DFT results

## Li₅PS (space group No. 123), uniaxial ε_[001] = +1.6%, ε⊥ = 0
PBEsol results
energy relative to the unstrained cell: 0.789 meV/atom
uniaxial stress, positive in tension: 1.129 GPa

## Sc2TiN3 (space group Immm), on the lattice of Sc2ZrN3
BEEF-vdW results
calculated band gap: 0.00 eV

## CrZr₅ (space group No. 65)
PET-OMat-S (machine-learned potential) results
remark: doubtful: it relaxed to a cell whose proportions differ from the given one's by over 8%
formation energy: 0.10 eV per atom

## MgRuAl (space group Pmmm)
RPA@PBEsol results
remark: doubtful: it includes the strain energy of another functional's geometry
formation energy: -0.24 eV per atom

## Ba3Lu2O7 (space group I4/mmm)
r²SCAN results
formation energy: -3.00 eV per atom

## ZnNiBaF₆ (space group No. 149)
PBEsol+U results
largest spin moment on one atom: 1.777 μB

## TiRu2RhAl2 (space group Cmmm)
HSE06 results
density of states within about 0.2 eV of the Fermi level: 0.237 states/eV per atom
shear modulus (Hill average): 125.0 GPa
Young's modulus (Hill average): 317.5 GPa
Poisson's ratio (Hill average): 0.270
longitudinal speed of sound in a polycrystal: 6.890 km/s
transverse speed of sound in a polycrystal: 3.869 km/s

## Sc₃GeO (space group No. 221)
PBEsol results
remark: without LO-TO splitting
highest zone-center phonon frequency: 530 cm⁻¹

## ordered ZnS₀.₅Se₀.₂₅Te₀.₂₅ (space group No. 82)
rSCAN results
volume: 22.4 Å³ per atom

## Sn2PtS4Se2 (space group C2/m)
PET-OMat-S+D3(BJ) (machine-learned potential) results
lowest optical phonon at the zone centre (negative if imaginary): 56.15 cm⁻¹

## CoMo₂B₂ (space group No. 71)
r²SCAN results
remark: without LO-TO splitting
highest zone-center phonon frequency: 634 cm⁻¹

## ordered RbAuSe₀.₅Te₀.₂₅S₀.₂₅ (space group No. 44), external pressure of 4 GPa
r²SCAN results
remark: without LO-TO splitting
highest zone-center phonon frequency: 344 cm⁻¹

## CdSrK₂Cl₆ (space group No. 225)
optB88-vdW results
remark: doubtful
hole mass (harmonic mean over directions): 1.896 m_e

## LaYSc2Au4Si4 (space group C2/m)
PET-OMAD-S (machine-learned potential) results
shear modulus (Hill average): 46.90 GPa
Young's modulus (Hill average): 122.2 GPa
Poisson's ratio (Hill average): 0.302
longitudinal speed of sound in a polycrystal: 4.352 km/s
transverse speed of sound in a polycrystal: 2.316 km/s
elastic Debye temperature: 287.3 K

## Ru₃Ta₂Hf (space group No. 123)
HISS results
density of states within about 0.2 eV of the Fermi level: 0.698 states/eV per atom

## Zn₅HgCdTe₇ (space group No. 160)
r2SCAN+D4 results
volume: 30.0 Å³ per atom